First-principles data

Crystal	Symmetry	Method	Mean density of states in a window of roughly ±0.2 eV centred on EF [states/eV per atom]	Largest on-site spin moment [μB]	max. abs. orbital moment on a single atom [μB]
GaMnNi6	No. 123	r2SCAN+SOC	0.572	3.536	0.029